Simulation summary

DFT (r2SCAN) gives the (110) surface of thortveitite-type Sc2Ge2O7 (space group C2/m) (10.3 Å film) an ionization energy of 7.7 eV.
AM05 gives a (0 1 0)-oriented surface of In₂MnZr₂S₆ (space group C2/m, no. 12) (16.3 Å thick) (remark: not the ground state) an ionization energy of 4.7 eV.
AM05 gives a (0 1 0)-oriented surface of Y₄AlCl₅ (space group C2/m, no. 12) (3.7 Å thick) an ionization energy of 2.7 eV.
r2SCAN+SOC gives a (0 1 0)-oriented surface of Sr₃RuC₄ (space group C2/m, no. 12) (3.7 Å thick) an ionization energy of 2.0 eV.